BaPTe₃ [P2₁/c]
functional: DFT (PBE)
electron effective mass: 0.47 m_e

Sc₂TiSiO₇ [Cm], +1% uniaxial strain along [100]
functional: optB88-vdW
remark: doubtful
electron effective mass: 3.01 m_e

ordered InTe₀.₅S₀.₅ [Fmmm]
functional: r2SCAN meta-GGA
remark: doubtful: the gap is so narrow that the bands may be inverted
electron effective mass: 0.55 m_e

NaSbF₆ [Fm-3m], +1.6% uniaxial strain along [110], other dimensions held
functional: DFT (PBEsol)
electron effective mass: 0.92 m_e

ordered WS₀.₅Se₀.₅Te [P3m1]
functional: GLLB-SC
remark: doubtful
electron effective mass: 0.60 m_e

ordered Hf₀.₅Zr₀.₅O₂ [P2₁], +1.2% biaxial strain in the (010) plane
functional: DFT (PBEsol)
electron effective mass: 1.62 m_e

ordered Cd₀.₅Zn₀.₅Te [R3m], -2.4% biaxial strain in the (0001) plane
functional: revTPSS
electron effective mass: 0.08 m_e

Li₃AgAuH₅ [Imm2]
functional: PBE+D3(BJ)
electron effective mass: 0.41 m_e

monoclinic InSe
functional: PBEsol+D3
electron effective mass: 0.19 m_e
experimental value: InSe (phase not stated): electron mass 0.143 m_e

ZnCdP2S6, sheet
functional: DFT (PBE)
electron effective mass: 0.26 m_e

TiSiC₂ [P3m1]
functional: r2SCAN meta-GGA
remark: doubtful
electron effective mass: 0.92 m_e

LiZnAlF₆ [P312]
functional: r2SCAN+D3(BJ)
electron effective mass: 0.58 m_e

ferroelectric orthorhombic ZrO₂, +3% biaxial strain in the (100) plane
functional: DFT (PBE)
remark: doubtful
electron effective mass: 1.78 m_e

TiVO₄ [P2₁/m], -4.5% biaxial strain in the (100) plane, other dimensions held
functional: DFT (PBE)
electron effective mass: 1.50 m_e

NaNbO2S [P4/mmm], at 20 GPa
functional: optB88-vdW
remark: doubtful
electron effective mass: 0.22 m_e

ZrSiC₂ [P6₃mc], +2.4% biaxial strain in the (0001) plane
functional: TPSS
electron effective mass: 0.51 m_e